DFT results

Sn3SSe2 (P-3m1)
functional: r2SCAN+rVV10
density of states within about 0.2 eV of the Fermi level: 0.383 states/eV per atom

Ti2Pd3 (Cmcm)
functional: DFT (PBE)
density of states within about 0.2 eV of the Fermi level: 0.819 states/eV per atom

HfTi3Si3Ge (Pm), under uniaxial strain of +2% in the [001] direction
functional: rev-vdW-DF2
density of states within about 0.2 eV of the Fermi level: 0.331 states/eV per atom

AgCuNiSn (F-43m)
functional: DFT (PBE)
density of states within about 0.2 eV of the Fermi level: 0.513 states/eV per atom
mean Fermi velocity: 6.355 10⁵ m/s

CsCl-type TiRu
functional: AM05
density of states within about 0.2 eV of the Fermi level: 0.253 states/eV per atom
mean Fermi velocity: 7.375 10⁵ m/s
shear modulus (Hill average): 118.9 GPa
Young's modulus (Hill average): 305.6 GPa
elastic constant C11: 456.9 GPa
elastic constant C12: 126.8 GPa

Na2F (P-3m1)
functional: LDA (VWN)
density of states within about 0.2 eV of the Fermi level: 0.168 states/eV per atom
mean Fermi velocity: 7.968 10⁵ m/s

In2BSb3 (Imm2), under uniaxial strain of +2.4% in the [001] direction
functional: PBE+D3(BJ)
density of states within about 0.2 eV of the Fermi level: 0.089 states/eV per atom
energy relative to the unstrained cell: 3.035 meV/atom
uniaxial stress, positive in tension: 1.386 GPa

IrAl2 (P4/mmm), +1.5% uniaxial strain along [110]
functional: revTPSS
density of states within about 0.2 eV of the Fermi level: 0.332 states/eV per atom
mean Fermi velocity: 8.252 10⁵ m/s

IrNi3GeSi3 (Pm), ε_biax = +1.5% in the (001) plane, all other strains zero
functional: revPBE
density of states within about 0.2 eV of the Fermi level: 0.291 states/eV per atom

Ti2V2WMo (C2/m)
functional: DFT (PBE)
density of states within about 0.2 eV of the Fermi level: 1.250 states/eV per atom
shear modulus (Hill average): 51.76 GPa
Young's modulus (Hill average): 141.6 GPa

TiVMnFe (P4mm)
functional: WC
remark: doubtful: the average over energy may be far from the value at the Fermi level itself, and can even change the other way
density of states within about 0.2 eV of the Fermi level: 0.285 states/eV per atom

MnFePd3Ni3 (Amm2), +1.5% uniaxial strain along [010]
functional: DFT (PBEsol)
density of states within about 0.2 eV of the Fermi level: 0.713 states/eV per atom
spin polarisation near the Fermi level: -50.75 %
largest spin moment on one atom: 3.786 μB